r2SCAN+rVV10 gives CoCp2 adsorbed on bare In0.5Ga0.5As(110) (undissociated, 0.69 molecules/nm²) (remark: the alloy is an ordered stand-in) a shortest bond from adsorbate C to surface In of 2.55 Å, a largest Co-C bond length change upon adsorption of 0.059 Å and a largest change in C-C bond length on adsorption of 0.029 Å.